- trigonal Al4 As3 Ga2 N3 [No. 156], Si on the Al site (Si_Al) (next to 4 As), 1 of 12 replaced: vdW-DF3-opt1 density of states within about 0.4 eV of the Fermi energy 0.136 states/eV per atom